First-principles data

Crystal & Space group & Case & Functional & Result \\
\hline
rhombohedral Mg$_{2}$Ir$_{3}$Ge & R$\bar{3}$m, rhombohedral & 193Ir Mössbauer spectrum & r2SCAN & QS(Ir) -4.04 mm/s; EFG V$_{zz}$ (Ir) -26.2 ×10²¹ V/m²; η$_{Q}$(Ir) 0.07 \\
rhombohedral ordered GeTe$_{0.5}$Se$_{0.5}$ & R$\bar{3}$m, rhombohedral & - & HSE06 with spin–orbit coupling & thermopower S (undoped, T = 300 K) 376 uV/K; thermopower S (undoped, T = 600 K) 176 uV/K; thermopower S (undoped, T = 900 K) 83 uV/K \\